BEEF-vdW run on Ti4FeRh (101) surface [P4/mmm], 11.4 Å thick film (remark: doubtful: it includes the strain energy of another functional's geometry) finished: surface energy = 2.31 J/m²
WC run on HfTiTe4 [Imma], (110) surface, 5.5 Å film (remark: doubtful: it includes the strain energy of another functional's geometry) finished: surface energy = 0.43 J/m²
DFT (PBEsol) run on Nb4VMn5 (110) surface [P4/mmm], 6.3 Å thick film (remark: doubtful) finished: net moment = 0.38 μB per atom
MACE-MPA-0 (machine-learned potential) run on L12 PtCu3, substitutional Be on the Pt site (Be_{Pt}), 1 of 8 replaced finished: substitution energy = 0.79 eV
HSE06 hybrid DFT run on Ba3Au4Cu2 [C2/m], Li substituting for Cu, 1 in 6 finished: density of states within about 0.4 eV of the Fermi level = 0.357 states/eV per atom
HSE12s run on Mg8Au3Bi2 (010) surface [Cmmm], 21.9 Å thick film (remark: doubtful: it includes the strain energy of another functional's geometry) finished: surface energy = 0.59 J/m²
DFT (PBEsol) run on BaTiNiAs2, (100) film, about 12 Å thick, with Hf for the outermost Ti finished: net moment = 0.05 μB per atom
r2SCAN meta-GGA run on Sc2Hf2Zr (10-11) surface [R-3m], 8.2 Å thick film finished: work function = 3.60 eV
DFT (PBEsol) run on Ag2InGaGeO6 [C2] finished: hole mass (harmonic mean over directions) = 1.770 m_e, shear modulus (Hill average) = 33.23 GPa, Young's modulus (Hill average) = 90.33 GPa, highest zone-centre vibration of the computed cell = 634.8 cm⁻¹, energy of mixing from Ag2In2GeO6 and Ag2Ga2GeO6 in the C2/m structure = 12.85 meV/atom, Poisson's ratio (Hill average) = 0.359
DFT (PBEsol) run on MnCo3 [P-6m2] (remark: doubtful; without LO-TO splitting) finished: top optical phonon = 307 cm⁻¹
r2SCAN meta-GGA run on hcp silver, Mo at a substitutional site (Mo_{Ag}), 1 of 36 replaced finished: lattice constant a = 2.909 Å, lattice constant c = 4.748 Å, mean distance from the doped site to its 12 nearest neighbours = 2.917 Å, change in volume per atom = 0.287 %
HISS run on In8Al [I4/mmm], (100) surface, 10.1 Å film (remark: doubtful) finished: density of states within about 0.2 eV of the Fermi level = 0.398 states/eV per atom